Calculated properties

crystal  case  method  remark  result
second intermediate in the aqueous cleavage of the Si-N bond of Si(NH2)(OH)2-NHSiH3 (a cluster model of silicon nitride) by HF2⁻ with NH4⁺  3 further explicit waters, etchant at 1 mol/L, its parts already together, associative path; at this point: adduct  B3LYP-D4/C-PCM  -  Si–N_LG distance (LG: leaving group) 1.979 angstrom; length of the new Si-F bond 1.644 angstrom; entering group–reaction centre–leaving group bond angle 87 °
amorphous InGaZnO4 with one added Au atom  in charge state +1, E_F = (E_VBM + E_CBM)/2, averaged over the most favourable site per cell  HSE06 on r2SCAN geometries  not checked against measurements; a learned potential made the glass  solution energy relative to a free Au atom -2.45 eV
Si(100)-(2×1), with one Cl on each dimer atom  one impact of a neutral 25 eV Ne atom, incident along the normal, aimed at a point 0.1 Å from the highest Si atom, on a line that passes 0.75 Å from Cl 1.9 Å above the top and 0.10 Å from Si at the top, slab at 0 K  r2SCAN molecular dynamics  one trajectory, not a mean  final kinetic energy E_k of the atoms left behind after a 527 fs simulation 5.16 eV; potential energy change at the end of the simulation (527 fs) 11.20 eV; total energy absorbed by the damping that represents the bulk at the final time of 527 fs 7.45 eV
Ir deposition on an Ir(211) substrate by thermal ALD with sequential exposures to Ir(CH2CHCH2)3 and then O2  doses: 10 Pa for 2 s then 100 Pa for 10 s, with 5 s purges  a mean-field microkinetic model on r2SCAN+rVV10//rev-vdW-DF2 (worse than guessing on published processes)  this model missed its lab check; every site acts as a step edge in the model; the precursor already loosens a ligand as it lands; the model has no sink for the precursor's carbon, so any that stays limits growth; crowding rests on a rough rule; near this end, growth that counts as self-limited may still rise with the dose  bottom of the ALD process temperature window, scan of 50–400 °C 325 °C
single Nb_Mo defect on a site 2.3 Å under the stepped (321) surface of Mo  -  rev-vdW-DF2  this method missed its lab check on pure metals  formation energy of substitutional Nb on the Mo site (referenced to the elemental solids) -0.38 eV; energy of the impurity at this site relative to the same kind of site 4.0 Å deep (negative means more stable here) -0.01 eV
complex of H with a Ge dangling bond (three Ge neighbors) in the vicinity of the Ge(001)/GeO2 interface  0.8 Å on the germanium side of interface no. 1  HSE  one site in one model; a lower structure may be missing; not checked against measurements  binding energy (positive = bound) relative to interstitial H located 6.3 Å into the Ge, with the Fermi level at the Ge valence band maximum 2.04 eV; binding energy E_b vs. H_i located 6.3 Å into the Ge (E_F at mid-gap of Ge, positive = bound) 2.09 eV; binding energy with respect to the hydrogen interstitial 6.3 Å deep in the germanium (positive when bound) for a Fermi level at the germanium conduction band edge 1.42 eV
O monovacancy close to the am-SiO2/beta-Ga2O3(-201) heterointerface  3.1 Å into the amorphous SiO2 from interface 2, at a site bonded to 2 Si, Fermi level at the VBM of β-Ga2O3, against O2 molecules  r²SCAN  one site in one model; includes a wider rearrangement of the stack; its rebonding leaves an atom further out short of a bond; not converged with the cell's size; not checked against measurements  defect formation energy in charge state +2 0.98 eV
hydroxylated α-Al2O3(0001) slab carrying 15.3 bridging OH groups per square nanometre  reaction O-H* + SiMe(OMe)3 → O-SiMe(OMe)2* + MeOH (first ligand exchange), 1.37 nm² supercell  RPBE//r2SCAN+rVV10  r2SCAN+rVV10 missed its lab check on barriers; the saddle may be that of another motion  highest minimum-to-saddle barrier 1.59 eV; ΔE_TS (vs. separated reactants) 1.74 eV; reverse-direction barrier height, max rise from a minimum to a saddle 1.27 eV; effective activation barrier E_eff (maximum height of any state above any preceding state, desorption included) 1.74 eV
N on O's site near the interface of amorphous HfO2 on amorphous SiO2  0.7 Å into the amorphous HfO2 from interface 1, at a site bonded to 1 Hf + 1 Si  HSE  one site in one model  net spin magnetic moment in charge state +2 1 μB; d_min of the N atom (bond to O, q = +2) 1.357 angstrom; intrinsic atomic orbital charge, N atom, q = +2 -0.34 e; Hirshfeld spin on the main spin-bearing atom, N, q = +2 0.62 μB
amorphous HfO2 on an amorphous InGaZn4O7 substrate  In atom (bonded to 5 O at 2.04 to 2.32 Å; 3.1 Å from the defect's centre; 0.5 Å into the amorphous InGaZn4O7 from the interface) at an O vacancy (charge +2; 2.0 Å into the amorphous InGaZn4O7 from the interface) in a stack  r2SCAN ΔSCF on HSE06 geometries  atoms' shifts narrowly missed their lab check; one small model of the interface; includes a wider rearrangement of the stack; atoms move off their sites  In 3d CLS vs. the same atom with the defect absent 0.57 eV
reaction Ru(dmbd)(CO)3* → Ru(CO)3* + dmbd* on Al-terminated RuAl(100) precovered with 1.2 dmbd per nm²  1.61 nm² cell, dmbd: 2,3-dimethylbutadiene  r2SCAN+rVV10//rev-vdW-DF2  the same calculation in rev-vdW-DF2 missed its lab check on clean surfaces' barriers  activation energy from the adsorbed reactant 0.75 eV
w-AlN  C–S defect pair (C_N–S_N), charge +1, spin 1/2, about Cs symmetry, nucleus: Al with 3 N at 1.88 to 1.90 Å and 1 C at 1.94 Å, 1.94 Å from the atom with the most spin, mean of 2 alike  HSE  the isotropic part lacks core polarization  isotropic hyperfine parameter a for ²⁷Al -27.0 MHz; ²⁷Al anisotropic hyperfine constant b (A∥ = a + 2b) 0.44 MHz